DFT results

| formula | case | functional | remark | shortest bond length of the H atom, to N [Å] | hydrogen Bader charge [e] |
|---|---|---|---|---|---|
| H interstitial in a stack of monoclinic ZrO2(010) between two TiN(001) electrodes | 3.6 angstrom beneath interface no. 2 within the electrode, 9.2×10¹³ per square centimetre | r2SCAN | one site in one model | 1.04 | 0.21 |